DFT results

With WC, we obtain for Cr2ZnO2Se2 [Cm] a largest atomic spin magnetic moment of 3.054 Bohr magnetons.